{"compound": "ordered MoSe₁.₅Te₀.₅", "space_group": "P2/m", "method": "DFT-LDA", "hole mass (harmonic mean over directions) [m_e]": 1.382}
{"compound": "Na2LaYTe3S", "space_group": "Pm", "method": "GGA-PBEsol", "hole mass (harmonic mean over directions) [m_e]": 0.439, "shear modulus (Hill average) [GPa]": 18.03, "Young's modulus (Hill average) [GPa]": 44.70, "highest zone-centre vibration of the computed cell [cm⁻¹]": 213.5, "energy of mixing from Na2LaYS4 and Na2LaYTe4 in the P2/m structure [meV/atom]": 32.84, "Poisson's ratio (Hill average)": 0.240}
{"compound": "GaSi₂GeC₃N", "space_group": "Pm", "method": "SCAN", "hole mass (harmonic mean over directions) [m_e]": 0.548}
{"compound": "Al₂SiTe", "space_group": "I-42d", "method": "GGA-PBEsol", "hole mass (harmonic mean over directions) [m_e]": 0.243, "shear modulus (Hill average) [GPa]": 29.09, "Young's modulus (Hill average) [GPa]": 74.53, "elastic constant C11 [GPa]": 82.55, "elastic constant C12 [GPa]": 43.69, "elastic constant C13 [GPa]": 42.92}
{"compound": "HfTeSe₄", "space_group": "C2/m", "system": "sheet, 2-layer slab", "method": "r²SCAN+D3(BJ)", "hole mass (harmonic mean over directions) [m_e]": 0.223}
{"compound": "InGaAl4P2Sb4", "space_group": "Cm", "method": "optB86b-vdW", "hole mass (harmonic mean over directions) [m_e]": 0.160}
{"compound": "ZrSnGeSiO₈", "space_group": "Pm", "method": "r2SCAN meta-GGA", "hole mass (harmonic mean over directions) [m_e]": 1.581, "highest zone-centre vibration of the computed cell [cm⁻¹]": 865.6}
{"compound": "RbMgCrBr6", "space_group": "P312", "method": "r²SCAN+rVV10", "hole mass (harmonic mean over directions) [m_e]": 3.540, "largest spin moment on one atom [μB]": 2.959}
{"compound": "ordered Hf₀.₅Zr₀.₅GeO₄", "space_group": "P-1", "method": "r2SCAN meta-GGA", "hole mass (harmonic mean over directions) [m_e]": 1.871, "energy of mixing from ZrGeO4 and HfGeO4 in the P21/c structure [meV/atom]": 0.714}
{"compound": "Mg2PtS4", "space_group": "Imma", "method": "r2SCAN meta-GGA", "remark": "doubtful: the gap is so narrow that the bands may be inverted", "hole mass (harmonic mean over directions) [m_e]": 0.835}
{"compound": "Ca2MnBr6", "space_group": "C2/m", "method": "r²SCAN+rVV10", "remark": "doubtful", "hole mass (harmonic mean over directions) [m_e]": 1.824}
{"compound": "Ba₂AuP", "space_group": "R3m", "method": "GGA-PBEsol", "remark": "doubtful", "hole mass (harmonic mean over directions) [m_e]": 1.911}
{"compound": "Mg₂Al₂Se₃Te₂", "space_group": "P-3m1", "system": "sheet, 1L", "method": "rVV10", "hole mass (harmonic mean over directions) [m_e]": 1.449}
{"compound": "HfTiSnS₆", "space_group": "Cm", "method": "rev-vdW-DF2", "hole mass (harmonic mean over directions) [m_e]": 0.747, "median energy of the optical transitions [eV]": 3.202, "energy of mixing from HfSn2S6 and HfTi2S6 in the C2/m structure [meV/atom]": 18.21}
{"compound": "Na2InGaSe4", "space_group": "I-4", "method": "GGA-PBEsol", "hole mass (harmonic mean over directions) [m_e]": 0.468, "shear modulus (Hill average) [GPa]": 7.78, "Young's modulus (Hill average) [GPa]": 21.24, "elastic constant C11 [GPa]": 54.97, "elastic constant C12 [GPa]": 24.49}
{"compound": "ordered GaTe₀.₅S₀.₅", "space_group": "P-3m1", "method": "DFT-LDA", "hole mass (harmonic mean over directions) [m_e]": 0.223}
{"compound": "Zn3TlInSe6", "space_group": "R3", "method": "BEEF-vdW", "hole mass (harmonic mean over directions) [m_e]": 0.200, "energy of mixing from Zn3In2Se6 and Zn3Tl2Se6 in the R3 structure [meV/atom]": 0.407}
{"compound": "ordered Ge₀.₅Sn₀.₅Se₀.₇₅Te₀.₂₅", "space_group": "Amm2", "method": "rVV10", "hole mass (harmonic mean over directions) [m_e]": 0.138}
{"compound": "Zn₃AsPO₈", "space_group": "P1", "method": "PBEsol+U", "hole mass (harmonic mean over directions) [m_e]": 2.562, "shear modulus (Hill average) [GPa]": 37.88, "Young's modulus (Hill average) [GPa]": 98.85, "highest zone-centre vibration of the computed cell [cm⁻¹]": 1079, "energy of mixing from Zn3P2O8 and Zn3As2O8 in the P-1 structure [meV/atom]": -3.435, "Poisson's ratio (Hill average)": 0.305}
{"compound": "Bi₃Sb₃S₂Te₇", "space_group": "P1", "method": "r²SCAN+D4", "hole mass (harmonic mean over directions) [m_e]": 0.403}
{"compound": "Ba₂YInAg₂S₂Se₄", "space_group": "C2/m", "method": "rSCAN", "hole mass (harmonic mean over directions) [m_e]": 0.528}
{"compound": "HgGaAlS3Se", "space_group": "P1", "method": "GGA-PBEsol", "hole mass (harmonic mean over directions) [m_e]": 0.388}
{"compound": "ordered Cd₀.₅Hg₀.₂₅Zn₀.₂₅S", "space_group": "I-42m", "method": "GGA-PBEsol", "hole mass (harmonic mean over directions) [m_e]": 0.225, "shear modulus (Hill average) [GPa]": 20.55, "Young's modulus (Hill average) [GPa]": 55.79, "elastic constant C11 [GPa]": 80.87, "elastic constant C12 [GPa]": 57.54, "elastic constant C13 [GPa]": 57.41}
{"compound": "ordered Sr₀.₅Ca₀.₅SeS", "space_group": "Pnc2", "method": "mBEEF", "hole mass (harmonic mean over directions) [m_e]": 0.525, "energy of mixing from SrCaSe4 and SrCaS4 in the P4/nbm structure [meV/atom]": 13.15}
{"compound": "ordered InP₀.₄As₀.₆", "space_group": "C2", "method": "HLE16", "hole mass (harmonic mean over directions) [m_e]": 0.104}
{"compound": "Ca₃Bi₃As₂PSeS₂", "space_group": "P1", "method": "GGA-PBEsol", "hole mass (harmonic mean over directions) [m_e]": 0.386, "shear modulus (Hill average) [GPa]": 34.68, "Young's modulus (Hill average) [GPa]": 86.46, "highest zone-centre vibration of the computed cell [cm⁻¹]": 251.2, "energy of mixing from Ca3Bi3As2PS3 and Ca3Bi3As2PSe3 in the Cm structure [meV/atom]": 2.406, "Poisson's ratio (Hill average)": 0.247}
{"compound": "HfNAt", "space_group": "Pmmn", "system": "sheet, 1L", "method": "rev-vdW-DF2", "hole mass (harmonic mean over directions) [m_e]": 0.508}
{"compound": "ordered Na₀.₅Li₀.₅Ta₀.₇₅Nb₀.₂₅Te₂", "space_group": "Cm", "method": "r2SCAN meta-GGA", "hole mass (harmonic mean over directions) [m_e]": 0.832, "energy of mixing from NaLiNb2Te4 and NaLiTa2Te4 in the P-3m1 structure [meV/atom]": -0.659}
{"compound": "Pb4Sn2Te3Se3", "space_group": "C2/m", "method": "r2SCAN meta-GGA", "remark": "doubtful", "hole mass (harmonic mean over directions) [m_e]": 0.115}
{"compound": "W₃Se₅S", "space_group": "Cm", "method": "r²SCAN+D3(BJ)", "hole mass (harmonic mean over directions) [m_e]": 0.792, "shear modulus (Hill average) [GPa]": 37.45, "Young's modulus (Hill average) [GPa]": 91.31, "energy of mixing from WS2 and WSe2 in the R3m structure [meV/atom]": 1.103, "Poisson's ratio (Hill average)": 0.219}
{"compound": "Li₃BiO₄", "space_group": "I-43m", "method": "SCAN", "remark": "doubtful", "hole mass (harmonic mean over directions) [m_e]": 2.389}
{"compound": "ordered SrTe₀.₅Se₂.₅", "space_group": "Cmm2", "method": "GGA-PBEsol", "hole mass (harmonic mean over directions) [m_e]": 0.448, "median energy of the optical transitions [eV]": 2.893, "energy of mixing from SrTe3 and SrSe3 in the P-421m structure [meV/atom]": -30.77}